Computed values

HISS run on beta-Si3N4, interstitial N, spin magnetic moments of 0 and 1 μB in charge states -1 and -2, respectively, metastable in charge state -1 (remark: one charge is never the lowest (negative U)) finished: total mass-weighted distortion ΔQ (-1/-2) = 3.59 amu^½ Å, maximum atomic displacement between charge states -1 and -2 = 0.52 Å
r²SCAN+rVV10 run on perovskite SrZrO3, (001) film at -2% biaxial strain, space group P21/m (remark: not checked against measurements) finished: strain energy relative to the unstrained cell = 53.8 meV per formula unit, in-plane stress (σ_xx + σ_yy)/2 (tensile positive) = -6.3 GPa
LAK on r²SCAN geometries run on amorphous InGaZnO4, O atom (bonded to 2 In and 2 Ga; 3.06 Å from the defect) at an O vacancy (charge 0; the missing O was bonded to 1 In, 1 Ga and 1 Zn; nearest metals In at 1.4 Å, Ga at 1.6 Å, Zn at 2.3 Å, Zn at 2.8 Å and Zn at 3.0 Å) (remark: such values missed their lab check; a learned potential made the glass) finished: ¹⁷O quadrupole coupling constant (C_Q) = -1.88 MHz
rev-vdW-DF2 run on step in which adsorbed CH3C(C)C(CH2)CH2 and adsorbed O react to give adsorbed CH3C(C)C(CH)CH2 and adsorbed OH on Ru(10-15) (remark: not checked against measurements) finished: ΔE_r (each adsorbed species calculated separately) = 0.60 eV
RPBE at r²SCAN's lattice run on HfO2 (Pca21), C on O's site next to Ti on Hf's site, charge -2, at a 4-fold site of O, C1 symmetry finished: d(C–Ti) at the defect = 1.867 Å
ωB97M(2) with measured sublimation enthalpies run on reaction IrCp(CO)2(g) + 5/8 N2H4(g) → Ir(s) + 3/4 CpH(g) + 5/4 HCN(g) + 2 CO(g) + 7/8 H2(g) (remark: the same calculation in ωB97M-V missed its lab check) finished: Δ_rH(298 K) = 2.35 eV
harmonic transition-state theory on optB88-vdW//rev-vdW-DF2 run on reaction cyclo[CH2CH2CH2CHCHCH]* → chd* + H* on Si-terminated C54-TiSi2(111), chd: 1,3-cyclohexadiene (remark: the same calculation in rev-vdW-DF2 missed its lab check on barriers) finished: log10 k_fwd (s⁻¹) at 200 °C = 4.6, log10 k_fwd (s⁻¹) at 300 °C = 6.2, log10 k_fwd (s⁻¹) at 400 °C = 7.2, log10 of the reverse rate coefficient in s⁻¹ per surface site at 300 °C, for unit coverages of the reacting species = 9.3
transition-state theory on rev-vdW-DF2//r²SCAN+rVV10 run on bare Co(0001) surface, reaction Ru(tmm)(CO)3 → Ru(tmm)(CO)2* + CO* (Ru(tmm)(CO)3 = tricarbonyl(trimethylenemethane)ruthenium) at a full inhibitor layer of (dimethylamino)trimethylsilane (bound by SiMe3(NMe2) → SiC5H14N* + ½ H2; 2.0 per nm²), A = 1.47 nm², P = 10 Pa (remark: not checked against measurements; from a constrained structure, not a true saddle; the inhibitors move aside, over an unknown barrier; the top may be a constrained point on the way into the layer; with estimated vibrations) finished: Arrhenius activation energy at 250 °C, relative to the adsorbed state = 0.37 eV, log10 k_fwd (k_fwd in s⁻¹, adsorbed reactant) at 250 °C = 8.2, log k_b (base 10, backward reaction, s⁻¹) at 250 °C = -4.8, log10 of the probability of reaction per gas-surface collision at 250 °C = -5.0
ωB97M-V/SMD//B3LYP-D4 with no outer waters run on half-cell reaction [VOF(H2O)4]⁺ + H⁺ + e⁻ → [VF(OH)(H2O)4]⁺ in water (remark: this method missed its lab check; the method's mean absolute error on like measurements is 0.49 V) finished: standard reduction potential vs. SHE = 0.63 V
LAK run on AlB2-type BaGa2 (P6/mmm, #191), r2SCAN-relaxed structure finished: Fermi velocity averaged over the Fermi surface = 4.50 ×10⁵ m/s
r²SCAN-D4//ωB97X-D3(BJ) run on gas-phase dissociation AsCl2(NEtMe) → AsCl(NEtMe) + Cl (remark: not checked against measurements) finished: BDE(0 K) = 3.33 eV
GGA-PBEsol run on Ta2N (P-3m1), randomly placed Al atoms on Ta sites, 6.1 per 100 lattice sites, or 9% of the Ta sites finished: r.m.s. atomic displacement √⟨u²⟩ relative to the lattice sites = 0.06 Å, largest principal strain against the perfect crystal at equal volume (in any cell, uncertain by up to 2 points) = 1.4 %
r²SCAN run on O at an interstitial site in amorphous In-Zn oxide (In:Zn = 2:1 at. ratio) (remark: a learned potential made the glass; not checked against measurements, and a related check on crystals missed) finished: σ[ε(0/-2)], site-to-site = 0.17 eV, site-to-site standard deviation of the charge transition level ε(0/-2) relative to the VBM = 0.16 eV
LDA on r²SCAN+rVV10 geometries run on shorted metal-ferroelectric-metal structure of Pca2_1 Hf0.5Zr0.5O2(001) with W(110) as top and bottom electrodes, 8 cation layers thick, ordered alloy, bcc W strained to match the film, abrupt single-domain model, polarization referenced to cubic fluorite, 1/2 H added per outermost cation at the top interface (remark: not checked against measurements) finished: ferroelectric modulation of the two-interface mean electron barrier (P↑ minus P↓) = -0.17 eV, energy per unit area for upward polarization relative to downward = -0.13 J/m^2
ωB97X-D3(BJ) run on gaseous As(OEt)⁻, doublet, anion of: ethoxoarsenic finished: distance between As and O = 1.864 Å
rev-vdW-DF2 run on an adlayer of atomic Ir on Si-terminated IrSi(011) (axes b < a < c), 1.57 nm² cell (remark: not checked against measurements) finished: E_f per adsorbate at 0.6 nm⁻² (average, referenced to bulk Ir) = 1.20 eV, E_f per adsorbate at 17.8 nm⁻² (average, referenced to bulk Ir) = 0.50 eV, E_f per adsorbate at 19.1 nm⁻² (average, referenced to bulk Ir) = 0.51 eV